Simulation summary

hybrid DFT (HSE06) predicts that interstitial H (H$_{\mathrm{i}}$) diffusion in HfO$_{2}$ (P2$_{1}$/c) (monoclinic, q = +1) has a ΔE$_{m}$ for migration in the (1 0 0) plane of 0.53 eV.
r²SCAN with HSE06 band edges predicts that Ti on the Mg site (TiMg) in BaMg$_{3}$TiN$_{4}$ (Cm) (Wyckoff position 2a (0.65, 0, 0.83)) has a ZPL for capture of a valence-band hole (initial charge state +1) of 2.44 eV, a Franck–Condon shift for hole capture at charge +1 of 0.39 eV, an average phonon energy for hole capture in charge state +1 of 72 meV, a lower limit of the Huang-Rhys parameter for hole capture at q = +1 of 5.4, a classical barrier height E$_{b}$ for nonradiative h⁺ capture at q = +1 of 2.74 eV and an emission maximum assuming radiative hole capture by a center of charge +1 of 2.05 eV.
r²SCAN+U gives Mn$_{5}$O$_{8}$(110) surface (C2/m) (outermost layer O, subsurface O and Mn) a μ$_{loc}$ (topmost Mn atoms) of 3.13 μ_B.
r²SCAN+rVV10 predicts that SnVSe$_{4}$ (C2/m) has a monolayer work function of 5.89 eV, a M$_{tot}$ (monolayer) of 0.27 μB per formula unit, a monolayer thickness between outermost atomic centers of 3.19 Å, an interlayer spacing in the crystal of 5.87 Å and a shortest interlayer contact of 3.44 Å.
r²SCAN+rVV10 with HSE06 band edges predicts that interstitial H in ScSbTe3 (Pnma) has a ZPL for capture of a valence-band hole (initial charge state 0) of 0.91 eV and a Franck–Condon shift for hole capture at charge 0 of 0.61 eV.
r²SCAN+rVV10 gives an electron trapped by its own lattice distortion in Sr$_{2}$AlGeP (P2$_{1}$/m) (remark: no self-trapped carrier was found) a self-trapping energy of 0.00 eV.
DFT (r2SCAN) gives AgBiCu$_{2}$F$_{8}$(112) surface (I422) (outermost layer F, subsurface F, F, F and AgBiCu$_{2}$) a μ$_{loc}$ (topmost Cu atoms) of 0.74 μ_B.
r²SCAN with HSE06 band edges gives a vacant Dy site (VDy) in RbDyO$_{2}$ (R$\bar{3}$m) (remark: 4f levels left out) an ε(2−/3−) − E$_{v}$ of 2.02 eV and an E$_{c}$ − ε(2−/3−) of 3.06 eV.
r²SCAN+rVV10 with HSE06 band edges gives Si replacing As (SiAs) in Sr$_{3}$As$_{4}$ (Fdd2) (16b position, fractional coordinates 0.09, 0.5, 0.0, optimal growth conditions for forming the defect) a defect formation energy at mid-gap of 1.60 eV.
DFT (r2SCAN) predicts that Mg$_{2}$TiIr$_{5}$B$_{2}$(110) surface (P4/mbm) (outermost layer a half-occupied layer of Ti, subsurface MgIr$_{2}$) has an outward shift δz of outer Ti atoms with respect to mid-slab of -0.14 Å.
r²SCAN+rVV10 with HSE06 band edges predicts that Sr incorporated on the Rb sublattice (SrRb) in Rb2PtCl6 (Fm-3m) (remark: further charges may be stable) has a PL FWHM (300 K, hole capture, initial charge 0) of 0.54 eV.
DFT (r2SCAN) predicts that ordered Cd$_{0.5}$Zn$_{0.5}$O(100) surface (Pna2$_{1}$) (outermost layer CdZnO, subsurface O) has a γ$_{surf}$ of 0.97 J m-2.
hybrid DFT (HSE06) predicts that the (001) surface of SnSO4 (Pnma) (ending in 2 O over Sn and S, from the bulk band edges) has a conduction band minimum below the vacuum level of 2.23 eV.
DFT (r2SCAN) gives ThCr2Si2-type LaCo$_{2}$P$_{2}$(001) surface (outermost layer a half-occupied layer of La, subsurface P) a work function of 1.80 eV.
DFT (r2SCAN) gives LiEu$_{4}$(CN$_{2}$)$_{3}$I$_{3}$(11$\bar{2}$1) surface (P6$_{3}$/mmc) (outermost layer N, subsurface C (out of LiC$_{3}$) and N, from the bulk band edges) a conduction band minimum below the vacuum level of 2.40 eV.
r²SCAN with HSE06 band edges predicts that Mg replacing Y (MgY) in Y(CN$_{2}$)F (P2$_{1}$/m) (remark: further charges may be stable) has an ε(0/−) − E$_{v}$ of 0.87 eV and an E$_{c}$ − ε(0/−) of 3.69 eV.